compound  case  method  remark  result
amorphous Ru46W28N26 with one W atom replaced by Pd  averaged over the different sites  RPBE on r²SCAN geometries  not checked against measurements; a learned potential made the glass; only 2 sites gave a value  substitution energy with bulk Pd and bulk W as reference states 1.27 eV
substitutional Sc impurity at a lattice site 2.2 Å beneath the (0001) surface of Ti  -  rev-vdW-DF2  this method missed its lab check on pure metals; magnetic, but relaxed without spin  Sc-for-Ti substitution energy vs. solid scandium and titanium 0.33 eV; E_seg (vs. equivalent site 4.5 Å deep, negative when this site is preferred) 0.13 eV
In on Zr's site in amorphous Cu50Zr50  mean over sites  PBEsol on r²SCAN geometries  not checked against measurements; a learned potential made the glass; only 1 site gave a value  substitution energy with bulk In and bulk Zr as reference states -0.29 eV
Zr substituted for a single top-layer atom at the (100) face of ferromagnetic Ni  -  r²SCAN+rVV10 on rescaled rev-vdW-DF2 geometries  the same calculation in rev-vdW-DF2 missed its lab check on pure metals  Zr-on-Ni substitutional formation energy E_form with chemical potentials from the elemental solids (Ni ferromagnetic) -1.83 eV; E_seg (vs. equivalent site 5.2 Å deep, negative when this site is preferred) -1.32 eV
Ni/Si-terminated NiSi(111) with one Si atom 2.5 Å below the surface replaced by Zr  axes chosen so that b < a < c  r²SCAN+rVV10 on rescaled rev-vdW-DF2 geometries  the same calculation in rev-vdW-DF2 missed its lab check on pure metals; a whole plane shifted sideways, so it may depend on the slab's size  Zr-for-Si substitution energy vs. solid zirconium and silicon 0.17 eV; E_seg (vs. equivalent site 4.9 Å deep, negative when this site is preferred) -0.50 eV
Ir in place of one Mo atom 0.7 Å below the stepped Mo(321) surface  -  r²SCAN+rVV10 on rescaled rev-vdW-DF2 geometries  the same calculation in rev-vdW-DF2 missed its lab check on pure metals  Ir-for-Mo substitution energy vs. solid iridium and molybdenum -0.48 eV; E_seg (vs. equivalent site 4.0 Å deep, negative when this site is preferred) -0.71 eV
Ni in place of one Ti atom 0.6 Å below the Si/Ti-terminated C54-TiSi2(131) surface  axes a < b < c  rev-vdW-DF2  this method missed its lab check on pure metals  substitutional defect formation energy E_f (μ_Ni from ferromagnetic bulk Ni, μ_Ti from bulk Ti) 0.88 eV; E_seg (vs. equivalent site 4.6 Å deep, negative when this site is preferred) -0.89 eV
As in place of one Si atom 0.4 Å below the Si-terminated ZrSi2(021) surface  axes c < a < b  RPBE on rescaled rev-vdW-DF2 geometries  the same calculation in rev-vdW-DF2 missed its lab check on pure metals  substitutional impurity formation energy (μ_As set by gaseous AsH3 minus 3/2 H2, μ_Si by bulk solid Si) -1.44 eV; E_seg (vs. equivalent site 5.3 Å deep, negative when this site is preferred) -0.99 eV